Calculated properties

Compound	Space group	Functional	Fe₂CoGe–Fe₂CoSi mixing energy (F-43m endmembers as reference) [meV per atom]
Fe₄Co₂SiGe	P-4m2, No. 115	MACE-MPA-0 (machine-learned potential)	3.708